Calculated properties

r2SCAN gives a lead substitutional on cadmium in cadmium telluride (CdTe) (charge 0, atom: Te with 3 Cd at 2.83 Å and 1 Pb at 3.10 Å, 3.1 Å from the defect) a ground-state q_Bader(Te) of -0.63 e and a Δq_Bader(Te) relative to the pristine bulk of -0.03 e.

r2SCAN predicts that the tellurium-silicon pair (Te_P–Si_Ga) in gallium phosphide (GaP) (charge 0, atom: Te with 3 Ga at 2.61 Å, part of the defect) has a ground-state q_Bader(Te) of -0.45 e.